DFT results

Within transition-state theory on r2SCAN+rVV10, the reaction RuO4 → RuO3* + O* at a full inhibitor layer of butanal (bound by butanal → C4H7O* + ½ H2; 5.6 per nm²) on clean TiN(100) surface (A = 1.78 nm², P = 10 Pa) (remark: not checked against measurements; a higher saddle may lie on the way; each molecule is taken to wait as the bound ion; from a constrained structure, not a true saddle; its electronic state is in doubt; the inhibitors move aside, over an unknown barrier; the top may be a constrained point on the way into the layer; with estimated vibrations) is found to have a log10 of the reaction probability per collision (250 °C) of -2.0. The reaction Mo(PhEt)2 → C16H19Mo* + H* (by C-H scission; Mo(PhEt)2 = bis(ethylbenzene)molybdenum) at a full inhibitor layer of (dimethylamino)trimethylsilane (bound by SiMe3(NMe2) → SiC5H14N* + ½ H2; 2.0 per nm²), less one molecule per cell, on clean Mo(110) surface (A = 1.54 nm², P = 10 Pa) was studied in transition-state theory on rev-vdW-DF2//r2SCAN+rVV10 (remark: not checked against measurements; a structure isn't fully relaxed; with estimated vibrations), where its log10 of the reaction probability per collision (250 °C) equals 0.0.